Calculated properties

Compound & Symmetry & System & Theory & Mean density of states in a window of roughly ±0.4 eV centred on E$_F$ [states/eV per atom] \\
\hline
CuAgAs2S2 & #26 & m/n superlattice, m = 1, n = 1 & SG4 & 0.112 \\